First-principles data

At the HSEsol level, chalcopyrite BeSiSb2 [I-42d] shows a magnetic moment per atom of 0.0 μ_B/atom.

At the r²SCAN+rVV10 level, In$_3$AgNa$_2$ [Cm] shows a magnetic moment per atom of 0.0 μ_B/atom.

According to r²SCAN, Fe3Ni3Pt2 [Fmmm] has a magnetic moment per atom of 1.6 μ_B/atom.

At the r²SCAN level, Ir$_6$Ni$_5$ [P$\bar{1}$] (remark: the magnetic order is undecided) shows a magnetic moment per atom of 0.3 μ_B/atom.

At the r²SCAN level, Ga$_{16}$InZr$_{31}$ [Fmm2] shows a magnetic moment per atom of 0.0 μ_B/atom.

According to r²SCAN+rVV10, HgRbSbSe$_3$ [P2$_1$/c] has a magnetic moment per atom of 0.0 μ_B/atom.

At the r²SCAN level, SnSc$_3$N$_2$ [P6$_3$/mmc] shows a magnetic moment per atom of 0.0 μ_B/atom.

At the r²SCAN level, Co4Rh [P21/m] shows a magnetic moment per atom of 1.6 μ_B/atom.

At the HSE level, ordered Sc$_{0.5}$Ga$_{0.5}$N [Pmc2$_1$] shows a magnetic moment per atom of 0.0 μ_B/atom.

According to r²SCAN, Ba3BiRu2O9 [C2/c] has a magnetic moment per atom of 0.0 μ_B/atom.

At the r²SCAN+rVV10 level, TaZrS$_4$ [P2/m] shows a magnetic moment per atom of 0.0 μ_B/atom.

According to HSE06+D3, CaSb$_2$F$_{12}$ [P$\bar{1}$] has a magnetic moment per atom of 0.0 μ_B/atom.

At the r²SCAN+rVV10 level, In4Sb3As [I-42m] shows a magnetic moment per atom of 0.0 μ_B/atom.

At the r²SCAN level, MgBa$_4$Si$_2$N$_6$ [Fddd] shows a magnetic moment per atom of 0.0 μ_B/atom.

According to r²SCAN, LaIr2Ga2 [P4/nmm] has a magnetic moment per atom of 0.0 μ_B/atom.

At the r²SCAN level, In$_3$AgSb$_2$Te$_2$ [P$\bar{4}$m2] shows a magnetic moment per atom of 0.0 μ_B/atom.

According to r²SCAN, Sr2Mg16In [R3m] has a magnetic moment per atom of 0.0 μ_B/atom.

At the r²SCAN level, Sr2PoTe [P4/nmm] shows a magnetic moment per atom of 0.0 μ_B/atom.

According to revTPSS, Ni$_7$Re$_3$ [C2/m] has a magnetic moment per atom of 0.0 μ_B/atom.

According to r²SCANh, HfZr7O8Se8 [R3] has a magnetic moment per atom of 0.0 μ_B/atom.

According to r²SCAN, LiGe$_3$P$_3$ [Pmc2$_1$] has a magnetic moment per atom of 0.0 μ_B/atom.

At the r²SCAN+rVV10 level, CdHg$_4$Se$_4$S [I$\bar{4}$m2] shows a magnetic moment per atom of 0.0 μ_B/atom.

At the r²SCAN+U+rVV10 level, CuBa$_2$F$_6$ [Cmce] (remark: the magnetic order is undecided) shows a magnetic moment per atom of 0.1 μ_B/atom.

According to r²SCAN+rVV10, In$_8$AgAs$_7$S$_{32}$ [P1] (remark: the magnetic order is undecided) has a magnetic moment per atom of 0.0 μ_B/atom.

According to r²SCAN, Mg2Al2Te2S3 [P-3m1] has a magnetic moment per atom of 0.0 μ_B/atom.

According to r²SCAN+U, NiBaTeO$_6$ [P312] has a magnetic moment per atom of 0.0 μ_B/atom.

According to r²SCAN, V$_4$Sr$_7$Te$_{12}$O$_{41}$ [P$\bar{1}$] has a magnetic moment per atom of 0.0 μ_B/atom.

At the HSEsol level, 4H-SiC shows a magnetic moment per atom of 0.0 μ_B/atom.

At the r²SCAN level, Ti2AlB2 [P-6m2] shows a magnetic moment per atom of 0.0 μ_B/atom.

According to r²SCAN, GaSc$_{23}$Ba$_{24}$O$_{60}$ [Pm] has a magnetic moment per atom of 0.0 μ_B/atom.

According to r²SCAN, Tb2FeSi2 [C2/m, No. 12] (remark: 4f moments left out) has a magnetic moment per atom of 0.0 μ_B/atom.

According to r²SCAN, Al$_2$CS [Pna2$_1$] has a magnetic moment per atom of 0.0 μ_B/atom.